When La2RhPd (Amm2) is calculated with DFT-r2SCAN, the lanthanum 5d density of states at the Fermi energy per eV per lanthanum atom is 0.70, the lanthanum 4f density of states at the Fermi energy per eV per lanthanum atom is 0.066, the rhodium 4d density of states at the Fermi energy per eV per rhodium atom is 0.17 and the palladium 4d density of states at the Fermi energy per eV per palladium atom is 0.074.

We ran DFT-r2SCAN on Mg6In3Al (P-3m1) and found that its indium 5s density of states at the Fermi energy per eV per indium atom is 0.11, its indium 5p density of states at the Fermi energy per eV per indium atom is 0.39 and its aluminum 3p density of states at the Fermi energy per eV per aluminum atom is 0.41.

We ran DFT-r2SCAN on TaNb12Rh3 (Pmmm) and found that its tantalum 5d density of states at the Fermi energy per eV per tantalum atom is 1.08, its niobium 4d density of states at the Fermi energy per eV per niobium atom is 0.81 and its rhodium 4d density of states at the Fermi energy per eV per rhodium atom is 0.46.

When Sc6MnIn2 (P-62m) is calculated with DFT-r2SCAN, the scandium 3d density of states at the Fermi energy per eV per scandium atom is 0.79, the manganese 3d density of states at the Fermi energy per eV per manganese atom is 0.55, the indium 5s density of states at the Fermi energy per eV per indium atom is 0.015 and the indium 5p density of states at the Fermi energy per eV per indium atom is 0.24.

We ran DFT-r2SCAN on CaIrPtGa2 (P4/nmm) and found that its calcium 3d density of states at the Fermi energy per eV per calcium atom is 0.22, its iridium 5d density of states at the Fermi energy per eV per iridium atom is 0.41, its platinum 5d density of states at the Fermi energy per eV per platinum atom is 0.16, its gallium 4s density of states at the Fermi energy per eV per gallium atom is 0.067 and its gallium 4p density of states at the Fermi energy per eV per gallium atom is 0.31.

We ran DFT-r2SCAN on FeCo2GaN (P4/mmm) and found that its iron 3d density of states at the Fermi energy per eV per iron atom is 0.40, its cobalt 3d density of states at the Fermi energy per eV per cobalt atom is 0.58, its gallium 4s density of states at the Fermi energy per eV per gallium atom is 0.037, its gallium 4p density of states at the Fermi energy per eV per gallium atom is 0.096 and its nitrogen 2p density of states at the Fermi energy per eV per nitrogen atom is 0.15.

We ran DFT-r2SCAN on Ti3V2P3 (P63/mcm) and found that its titanium 3d density of states at the Fermi energy per eV per titanium atom is 1.18, its vanadium 3d density of states at the Fermi energy per eV per vanadium atom is 0.66 and its phosphorus 3p density of states at the Fermi energy per eV per phosphorus atom is 0.095.

When Hf4V2In5 (P2/m) is calculated with DFT-r2SCAN, the hafnium 5d density of states at the Fermi energy per eV per hafnium atom is 0.49, the vanadium 3d density of states at the Fermi energy per eV per vanadium atom is 0.54, the indium 5s density of states at the Fermi energy per eV per indium atom is 0.032 and the indium 5p density of states at the Fermi energy per eV per indium atom is 0.22.

When Sc3Ni2In3 (P-62m) is calculated with DFT-r2SCAN, the scandium 3d density of states at the Fermi energy per eV per scandium atom is 0.70, the nickel 3d density of states at the Fermi energy per eV per nickel atom is 0.27, the indium 5s density of states at the Fermi energy per eV per indium atom is 0.026 and the indium 5p density of states at the Fermi energy per eV per indium atom is 0.37.

When Ti2Sb (P4/nmm) is calculated with DFT-r2SCAN, the titanium 3d density of states at the Fermi energy per eV per titanium atom is 1.01, the antimony 5s density of states at the Fermi energy per eV per antimony atom is 0.006 and the antimony 5p density of states at the Fermi energy per eV per antimony atom is 0.093.

When Y3ZnGa2 (P-3m1) is calculated with DFT-r2SCAN, the yttrium 4d density of states at the Fermi energy per eV per yttrium atom is 0.80, the zinc 3d density of states at the Fermi energy per eV per zinc atom is 0.012, the gallium 4s density of states at the Fermi energy per eV per gallium atom is 0.028 and the gallium 4p density of states at the Fermi energy per eV per gallium atom is 0.20.

When Ca2PuTiN4 (P2/m) is calculated with DFT-r2SCAN, the calcium 3d density of states at the Fermi energy per eV per calcium atom is 0.027, the plutonium 6d density of states at the Fermi energy per eV per plutonium atom is 0.017, the plutonium 5f density of states at the Fermi energy per eV per plutonium atom is 0.26, the titanium 3d density of states at the Fermi energy per eV per titanium atom is 0.081 and the nitrogen 2p density of states at the Fermi energy per eV per nitrogen atom is 0.024.

We ran r2SCAN+rVV10 on La4P2Cl3 (P-3m1) and found that its lanthanum 5d density of states at the Fermi energy per eV per lanthanum atom is 0.74, its lanthanum 4f density of states at the Fermi energy per eV per lanthanum atom is 0.12, its phosphorus 3p density of states at the Fermi energy per eV per phosphorus atom is 0.053 and its chlorine 3p density of states at the Fermi energy per eV per chlorine atom is 0.040.

We ran DFT-r2SCAN on YZr2P3 (Immm) and found that its yttrium 4d density of states at the Fermi energy per eV per yttrium atom is 0.28, its zirconium 4d density of states at the Fermi energy per eV per zirconium atom is 0.66 and its phosphorus 3p density of states at the Fermi energy per eV per phosphorus atom is 0.11.

We ran DFT-r2SCAN on Rh2SnTe (P21/c) and found that its rhodium 4d density of states at the Fermi energy per eV per rhodium atom is 0.53, its tin 5s density of states at the Fermi energy per eV per tin atom is 0.052, its tin 5p density of states at the Fermi energy per eV per tin atom is 0.17, its tellurium 5s density of states at the Fermi energy per eV per tellurium atom is 0.061 and its tellurium 5p density of states at the Fermi energy per eV per tellurium atom is 0.28.

When HfAl8 (I4/mmm) is calculated with DFT-r2SCAN, the hafnium 5d density of states at the Fermi energy per eV per hafnium atom is 0.97 and the aluminum 3p density of states at the Fermi energy per eV per aluminum atom is 0.27.